Computed values

- SrP3 (C2/m): r²SCAN average Bader charge of Sr 1.46 e, average Bader charge of P -0.49 e
- Y2ScAu3 (P4/mmm): r²SCAN average Bader charge of Y 1.73 e, average Bader charge of Sc 1.66 e, average Bader charge of Au -1.71 e